Calculated properties

We ran vdW-DF-cx on B1 BiY (110) (11.0 Å thin film) and found that its D(E) averaged from about 0.2 eV below to about 0.2 eV above EF is 0.332 states/eV per atom.
When Ga₄Li₂PtRh (101̄0) in R3̄m (6.3 Å thin film) is calculated with DFT (PBE), the D(E) averaged from about 0.2 eV below to about 0.2 eV above EF is 0.457 states/eV per atom.
When Os₂Si₂Th (100) in I4/mmm (8.4 Å thin film) is calculated with DFT (PBEsol), the D(E) averaged from about 0.2 eV below to about 0.2 eV above EF is 0.739 states/eV per atom.
We ran r2SCAN+SOC on ThCd2 in P6/mmm and found that its D(E) averaged from about 0.2 eV below to about 0.2 eV above EF is 0.763 states/eV per atom and its average Fermi velocity is 4.730 10⁵ m/s.
We ran DFT (PBE) on Si₂TiZr (100) in Pmn2₁ (9.2 Å thin film) and found that its D(E) averaged from about 0.2 eV below to about 0.2 eV above EF is 0.517 states/eV per atom.
When MoTi (100) in Cmmm (7.9 Å thin film) is calculated with DFT-LDA, the D(E) averaged from about 0.2 eV below to about 0.2 eV above EF is 1.299 states/eV per atom.
When CrP₂V in Imm2 is calculated with WC, the D(E) averaged from about 0.2 eV below to about 0.2 eV above EF is 0.616 states/eV per atom and the average Fermi velocity is 2.847 10⁵ m/s.
When S₂V in P3̄m1 is calculated with PBE+D3(BJ), the D(E) averaged from about 0.2 eV below to about 0.2 eV above EF is 0.685 states/eV per atom and the average Fermi velocity is 3.408 10⁵ m/s.
When MoNbW (010) in Fmm2 (11.3 Å thin film) is calculated with DFT (PBE), the D(E) averaged from about 0.2 eV below to about 0.2 eV above EF is 0.703 states/eV per atom.
We ran DFT (PBEsol) on the (11-20) surface of Ti2CN in R-3m (9.0 Å film) and found that its D(E) averaged from about 0.2 eV below to about 0.2 eV above EF is 0.434 states/eV per atom.
When AuCdSn₂ (101̄0) in P3̄m1 (7.8 Å thin film) is calculated with DFT (PBEsol), the D(E) averaged from about 0.2 eV below to about 0.2 eV above EF is 0.384 states/eV per atom.
We ran DFT (PBEsol) on Co₄Rh (110) in I4/m (11.9 Å thin film) (remark: doubtful) and found that its D(E) averaged from about 0.2 eV below to about 0.2 eV above EF is 1.338 states/eV per atom.
We ran BLYP on Ti2GeSi3 in C2 and found that its D(E) averaged from about 0.2 eV below to about 0.2 eV above EF is 0.362 states/eV per atom.
We ran RPBE on the (111) surface of fcc La in Fm-3m (11.8 Å film) and found that its D(E) averaged from about 0.2 eV below to about 0.2 eV above EF is 1.615 states/eV per atom.
We ran DFT (PBEsol) on NbO₄Ru (100) in Cmmm (13.0 Å thin film) and found that its D(E) averaged from about 0.2 eV below to about 0.2 eV above EF is 0.709 states/eV per atom.
We ran DFT (r2SCAN) on the (11-20) surface of Si9C in R3m (7.4 Å film) (remark: doubtful) and found that its D(E) averaged from about 0.2 eV below to about 0.2 eV above EF is 0.145 states/eV per atom.
When CW in P6₃mc is calculated with DFT (PBE), the D(E) averaged from about 0.2 eV below to about 0.2 eV above EF is 0.251 states/eV per atom and the average Fermi velocity is 3.509 10⁵ m/s.
We ran DFT (PBE) on NbTa in Cmmm and found that its D(E) averaged from about 0.2 eV below to about 0.2 eV above EF is 1.381 states/eV per atom and its average Fermi velocity is 5.440 10⁵ m/s.
We ran DFT (r2SCAN) on GeSi₃Sn₂ in Cm and found that its D(E) averaged from about 0.2 eV below to about 0.2 eV above EF is 0.057 states/eV per atom.
We ran DFT (PBEsol) on NiPtSi (110) in F4̄3m (7.7 Å thin film) and found that its D(E) averaged from about 0.2 eV below to about 0.2 eV above EF is 0.528 states/eV per atom.
When a (111)-oriented film of ThTl₃ (t ≈ 11 Å, outermost Th atoms replaced with Lu) is calculated with DFT-LDA (remark: doubtful), the D(E) averaged from about 0.2 eV below to about 0.2 eV above EF is 0.715 states/eV per atom.
We ran PW91 on HfSi₂Ti (010) in Pmc2₁ (10.2 Å thin film) and found that its D(E) averaged from about 0.2 eV below to about 0.2 eV above EF is 0.678 states/eV per atom.
We ran WC on NiS₂ (001) in Pnma (5.5 Å thin film) and found that its D(E) averaged from about 0.2 eV below to about 0.2 eV above EF is 0.637 states/eV per atom.
We ran DFT (PBE) on PtSi₂Zr in Pmc2₁ and found that its D(E) averaged from about 0.2 eV below to about 0.2 eV above EF is 0.495 states/eV per atom.
We ran DFT (PBEsol) on CaF2-type CoSi₂ and found that its D(E) averaged from about 0.2 eV below to about 0.2 eV above EF is 0.339 states/eV per atom and its average Fermi velocity is 7.551 10⁵ m/s.
When GeNiPdSi (100) in Pmn2₁ (3.4 Å thin film) is calculated with AM05, the D(E) averaged from about 0.2 eV below to about 0.2 eV above EF is 0.486 states/eV per atom.
We ran rev-vdW-DF2 on a 2D form of SSeTa in P2₁/m (3-layer slab) and found that its D(E) averaged from about 0.2 eV below to about 0.2 eV above EF is 0.480 states/eV per atom.
We ran r2SCAN+rVV10 on C₂CaGa₂ in P2/m and found that its D(E) averaged from about 0.2 eV below to about 0.2 eV above EF is 0.307 states/eV per atom.
When ISbTe₂ (001) in Pmma (17.0 Å thin film) is calculated with DFT (r2SCAN), the D(E) averaged from about 0.2 eV below to about 0.2 eV above EF is 0.203 states/eV per atom.
When AlBNSb in P3m1 is calculated with r2SCAN+rVV10, the D(E) averaged from about 0.2 eV below to about 0.2 eV above EF is 0.076 states/eV per atom.
When BiIn (100) in P4/nmm (7.3 Å thin film) is calculated with DFT-LDA (remark: doubtful), the D(E) averaged from about 0.2 eV below to about 0.2 eV above EF is 0.513 states/eV per atom.
We ran DFT-LDA on C₈Cs in P6/mmm and found that its D(E) averaged from about 0.2 eV below to about 0.2 eV above EF is 0.207 states/eV per atom.